Computed values

crystal & space group & case & theory & remark & specific surface energy [J/m2] \\
\hline
Ti3W3Al2 & R32 & (10-10) surface, 10.2 Å film & optB88-vdW & doubtful: it includes the strain energy of another functional's geometry & 2.31 \\